{"compound": "RhAl₈", "space_group": "I4/mmm, No. 139", "method": "PBEsol", "energy of formation [eV per atom]": -0.22}
{"compound": "sodium zirconium chloride (Na₂ZrCl₆)", "space_group": "R3̄, No. 148", "system": "atomically thin sheet, 1 ML", "method": "r2SCAN+D3(BJ)", "energy of formation [eV per atom]": -2.13}